Simulation summary

Crystal  Space group  Case  Theory  Ionization energy [eV]
orthorhombic CaGa2S4(001) surface  Fddd, No. 70  terminated by a half-occupied layer of Ca, with S beneath, from the bulk band edges  hybrid DFT (HSE06)  5.5